rhombohedral Rb2PbZnCl6 in R-3 by r2SCAN+rVV10 -> formation energy per atom -1.78 eV per atom
scheelite-type silver(I) periodate by r2SCAN -> first-neighbor distance r(I–O) 1.79 Å, first-neighbor distance r(Ag–O) 2.54 Å
ilmenite CdSnO3 in R-3 by r2SCAN -> stiffness matrix element C15 4.6 GPa
hexagonal Cm3CoAl3Ge2 in P-62m by r2SCAN -> ρλ along the worst axis 37.8 ×10⁻¹⁶ Ω m², transport spin polarization 67 %